First-principles data

## NH$_{2}$ adsorbed on Ir(111) with an O precoverage of 9.7 nm⁻², periodic surface cell of 1.03 square nanometres
RPBE//rev-vdW-DF2 results
remark: the same calculation in rev-vdW-DF2 missed its lab check on clean surfaces; the layer rearranges into a higher form than its reference, and a lower one may exist; the search may have missed a lower arrangement of the layer
formation energy referenced to gas-phase NH$_{3}$ and H$_{2}$: 1.01 eV
adsorption energy relative to that on the clean surface (positive = destabilized): 0.93 eV

## amorphous In-Ga oxide (In:Ga = 1:1), O atom (bonded to 2 In and 2 Ga at 1.85 to 2.31 Å), defect-free, quenched sample 8
HSE06 on r2SCAN geometries results
remark: such values missed their lab check; a learned potential made the glass
C_Q(¹⁷O): -1.65 MHz